otherwise clean Si(001)-2×1, band of the Si-H stretch of SiH bonded to Ge and two Si (one mode per cell) at the reacting site after the step SiH2* → SiH* + H* (bridging neighbouring atoms of two dimers in one row (Si and Ge)), 2.4 nm² cell by rev-vdW-DF2 (remark: not checked against measurements; the product may have lower forms) -> IR intensity per cell with the field normal to the surface 2.3 km/mol
α-cristobalite SiO2(101) surface with 4.9 single silanol groups per nm², band of the antisymmetric deformation of CH3 bonded to C (mixed with the antisymmetric deformation of CH3 bonded to O; 2 modes per cell) at the reacting site after the step O-H* + Si(nPr)(OMe)3 → O-Si(nPr)(OMe)2* + MeOH, 1.6 nm² cell by r²SCAN+rVV10 (remark: not checked against measurements; the product may have lower forms) -> IR intensity per cell with the field normal to the surface 12 km/mol
hydroxylated α-Al2O3(0001), with 15.3 bridging OH per nm², band of the bend of OH bonded to two Al (the 3rd highest in wavenumber of 3 such; one mode per cell) at the reacting site after the step O-H* + MoF6 → O-MoF5* + HF, 1.4 nm² cell by DFT-PBEsol (remark: not checked against measurements; the product may have lower forms; rough, from few k-points) -> infrared intensity per cell, sum of the two in-plane polarizations 43 km/mol
β-Si3N4(0001) with 6.0 NH2/nm² and 6.0 NH/nm², band of the antisymmetric deformation of CH3 bonded to Si (4 modes per cell) at the reacting site after the step N-H* + SiMe3Cl → N-SiMe2Cl* + CH4, 1.5 nm² cell by r²SCAN+rVV10 (remark: not checked against measurements; the product may have lower forms) -> IR intensity per cell with the field normal to the surface 6.7 km/mol
Ge(100)-(2×1), with one H on each dimer atom, band of the skeletal bend at N bonded to two C and Ge (mixed with the Ge-N stretch of N bonded to two C and Ge; skeletal bend at Ge bonded to three Ge and N; one mode per cell) at the reacting site after the step Ge-H* + SiMe3(NMe2) → Ge-NMe2* + SiHMe3, 1.3 nm² cell by r²SCAN+rVV10 (remark: not checked against measurements; this method's intensities are noisy on Si and Ge, and weak ones by twofold or more; the product may have lower forms) -> IR intensity per cell with the field normal to the surface 2.8 km/mol
a-HfO2 surface at a coverage of 6.7 OH/nm², band of the antisymmetric Hf-O stretch of OH bonded to two Hf (one mode per cell), 1.2 nm² cell by DFT-PBEsol (remark: not checked against measurements; one small patch, and a learned potential made the glass; less sure, as it couples to atoms that were held) -> IR intensity per cell with the field normal to the surface 4.7 km/mol